1. MgGe0.625Si0.375P2 (I-42d, No. 122), disordered solid solution: HSE06 calculated E_gap 2.05 eV